DFT results

## KNa2Au3SbAs (space group R3m, no. 160)
DFT-LDA results
highest phonon frequency at q = 0 for the cell used in the calculation: 243.8 1/cm

## Cs5K3S2Se2 (space group Cm, no. 8)
r²SCAN results
highest phonon frequency at q = 0 for the cell used in the calculation: 173.9 1/cm
energy relative to the composition-weighted average of Cs4SSe and K4SSe in their R-3m forms: 30.95 meV/atom

## FeF4 (space group Cmmm), +0.75% uniaxial strain along [100]
rVV10 results
remark: not the ground state
highest phonon frequency at q = 0 for the cell used in the calculation: 749.0 1/cm
maximum local spin moment: 3.012 μ_B
energy difference ΔE with respect to the unstrained lattice: 0.054 meV/atom
applied uniaxial stress (σ > 0 for tension): -0.046 GPa

## Sc4N2O3 (space group C2/m)
GGA-PBEsol results
highest phonon frequency at q = 0 for the cell used in the calculation: 759.1 1/cm